neutral complex [Sb(C2H3O2)(OH)2(H2O)] in water, seesaw, singlet, ligand bound by 1 carboxyl O; ligand, in any protonation state: acetate by B3LYP-D4/C-PCM with no outer waters => largest harmonic vibrational wave number ν̃ 3827 cm⁻¹
hexagonal cadmium sulfide, P_Cd center by r²SCAN+rVV10 => nearest-neighbor P-S distance (charge state +3) 2.08 Å, Δr(P) from the lattice site, q = +3 0.01 Å